{"formula": "Zr2Zn3", "sg": "Fdd2, #43", "case": "(100) slab, 4.6 Å film", "xc": "optPBE-vdW", "remark": "doubtful: it includes the strain energy of another functional's geometry", "surface energy [J/m²]": 1.5}
{"formula": "Rh2Zn4GeSi", "sg": "P-6m2, #187", "case": "(11-20) slab, 4.1 Å film", "xc": "PBEsol", "surface energy [J/m²]": 1.5}
{"formula": "LaPdMnGe2", "sg": "I-4m2, #119", "case": "(100) slab, 4.2 Å film", "xc": "HSE06", "remark": "doubtful: it includes the strain energy of another functional's geometry", "surface energy [J/m²]": 1.4}
{"formula": "ZrIn3", "sg": "I4/mmm", "case": "(100) surface, 4.2 Å film", "xc": "r2SCAN+SOC", "surface energy [J/m²]": 1.2}
{"formula": "Ca5Zn4Ga", "sg": "P4/mmm", "case": "(101) surface, 14.2 Å film", "xc": "r2SCAN", "surface energy [J/m²]": 0.9}
{"formula": "Zn2SnO4", "sg": "Cmmm", "case": "(110) surface, 4.8 Å film", "xc": "SevenNet-0 (machine-learned potential)", "surface energy [J/m²]": 0.4}
{"formula": "Ru2Co3Ni", "sg": "P3m1", "case": "(11-20) surface, 3.9 Å film", "xc": "HSEsol", "remark": "doubtful: it includes the strain energy of another functional's geometry", "surface energy [J/m²]": 2.6}
{"formula": "Ba4Bi2S", "sg": "C2/m, #12", "case": "(110) slab, 8.9 Å film", "xc": "HSE06", "surface energy [J/m²]": 0.4}
{"formula": "AlBN2", "sg": "Pc, #7", "case": "(010) slab, 16.9 Å film", "xc": "HISS", "remark": "doubtful: it includes the strain energy of another functional's geometry", "surface energy [J/m²]": 2.5}
{"formula": "Nb2Pd", "sg": "Fmmm, #69", "case": "(100) slab, 3.6 Å film", "xc": "mBEEF", "remark": "doubtful: it includes the strain energy of another functional's geometry", "surface energy [J/m²]": 2.3}
{"formula": "W7Cr6", "sg": "R-3m, #166", "case": "(10-11) slab, 4.1 Å film", "xc": "r2SCAN", "remark": "doubtful: the cells may be in different spin or electronic states, so their differences needn't come from the stated change", "surface energy [J/m²]": 3.3}
{"formula": "Mg3Pd2In", "sg": "P4/mmm, #123", "case": "(110) slab, 6.6 Å film", "xc": "MACE-MPA-0 (machine-learned potential)", "surface energy [J/m²]": 0.9}
{"formula": "Co5Ag3", "sg": "Imm2, #44", "case": "(100) slab, 6.6 Å film", "xc": "EAM (force field)", "surface energy [J/m²]": 1.5}
{"formula": "MnCO3", "sg": "P2/c, #13", "case": "(001) slab, 11.6 Å film", "xc": "PET-OMat-S+D3(BJ) (machine-learned potential)", "remark": "not the ground state", "surface energy [J/m²]": 0.6}
{"formula": "SrLa2Cu6", "sg": "P6/mmm, #191", "case": "(10-10) slab, 6.4 Å film", "xc": "HSEsol", "remark": "doubtful: it includes the strain energy of another functional's geometry", "surface energy [J/m²]": 1.2}
{"formula": "Ba2TaS2Se2", "sg": "I4/mmm, #139", "case": "(100) slab, 4.8 Å film", "xc": "PBEsol", "surface energy [J/m²]": 0.5}